Computed values

| Formula | Space group | Case | Theory | Remark | Result | experiment |
|---|---|---|---|---|---|---|
| Ti2MnCoSb2 | R3m | - | DFT-LDA | - | computed band gap 0.00 eV | - |
| lithium tantalate (LiTaO₃) | #65 | - | GLLB-SC | - | computed band gap 4.71 eV | LiTaO3 (R3c): band gap 4.7 eV |
| ordered CdS₀.₆Te₀.₄ | #44 | (010) in-plane biaxial strain of -0.75% | PET-OMat-S (machine-learned potential) | - | volume 29.6 Å³/atom | - |
| HFeOSe | Pm | - | PET-OMat-S (machine-learned potential) | doubtful: it relaxed to a cell whose proportions differ from the given one's by over 8% | lowest optical phonon at the zone centre (negative if imaginary) 53.23 cm⁻¹ | - |
| In₂Al₄As₃P₃ | #156 | (0001) biaxial strain, ε∥ = +1.5%, ε⊥ = 0 | revPBE0 | - | computed smallest direct gap 2.511 eV | - |
| Hf₃Zr₃Ta₂N₂ | #69 | - | rev-vdW-DF2 | - | volume 17.7 Å³/atom | - |
| CdHg₃Mg₄S₂Se₆ | #8 | uniaxial strain ∥ [010]: +1% | PBEsol+D3(BJ) | - | computed smallest direct gap 0.532 eV | - |
| HfZrTiPtS₈ | #10 | - | rev-vdW-DF2 | - | onset of strong absorption (10 per μm) 1.203 eV; reflectance at 589 nm 43.09 %; refractive index at 589 nm 3.089; extinction coefficient at 589 nm 2.235; refractive index at 193 nm 1.850; extinction coefficient at 193 nm 1.815 | - |